Calculated properties

Ba3O16Rb5Sb3W [#1] by r²SCAN → density 4.94 g/cm³, energy above competing phases 25 meV/atom, cohesive energy 4.69 eV/atom
Ca8Ni3Au5 [Cmm2] by r²SCAN → density 6.41 g/cm³, energy above competing phases 64 meV/atom, cohesive energy 3.52 eV/atom, states at Fermi level 0.39 per eV per atom
Ac2GaLaN3 [#4] by PBEsol → density 8.60 g/cm³, energy above competing phases 10 meV/atom, states at Fermi level 0.06 per eV per atom
Cl7K3Mg2 [#139] by r2SCAN+rVV10 → density 2.25 g/cm³, energy above competing phases 16 meV/atom, cohesive energy 3.58 eV/atom
Co3FeGaGeTi2 [#160] by r²SCAN → density 7.97 g/cm³, energy above competing phases 41 meV/atom, cohesive energy 4.81 eV/atom, states at Fermi level 0.28 per eV per atom
CaCu5RuV6O23 [P21] by r2SCAN+U+rVV10 → density 4.22 g/cm³, energy above competing phases 150 meV/atom
Li23Nb8O32 [#8] by r²SCAN → density 3.94 g/cm³, energy above competing phases 29 meV/atom, cohesive energy 5.42 eV/atom
C13Ti3W10 [#194] by r²SCAN → density 13.31 g/cm³, energy above competing phases -5 meV/atom, cohesive energy 7.79 eV/atom, states at Fermi level 0.13 per eV per atom
Mn3Fe3Si2P [P-62m] by r²SCAN → density 6.58 g/cm³, energy above competing phases -16 meV/atom, cohesive energy 4.48 eV/atom, states at Fermi level 0.42 per eV per atom
CoGe2Ti [#55] by r²SCAN → density 7.55 g/cm³, energy above competing phases 32 meV/atom, cohesive energy 4.69 eV/atom, states at Fermi level 0.56 per eV per atom
K3Al3Sb4 [Pnna] by r²SCAN → density 3.35 g/cm³, energy above competing phases 29 meV/atom, cohesive energy 2.82 eV/atom
Al3CsIr6Pt2Sc7Te2 [#47] by r²SCAN → density 9.14 g/cm³, energy above competing phases 38 meV/atom, cohesive energy 5.86 eV/atom, states at Fermi level 0.20 per eV per atom
monoclinic CuO [C2/c] by r2SCAN+U+rVV10 → density 6.46 g/cm³, energy above competing phases -142 meV/atom [expt.: density = 6.4 g/cm³ (monoclinic, 298 K)]
InSb3Se6 [#11] by r2SCAN+rVV10 → density 5.75 g/cm³, energy above competing phases 12 meV/atom, cohesive energy 3.10 eV/atom
Ca2O5Y2 [#186] by r2SCAN+rVV10 → density 4.50 g/cm³, energy above competing phases 117 meV/atom, cohesive energy 6.56 eV/atom
RhB [P-6m2] by r²SCAN → density 9.10 g/cm³, energy above competing phases 153 meV/atom, cohesive energy 6.10 eV/atom, states at Fermi level 0.35 per eV per atom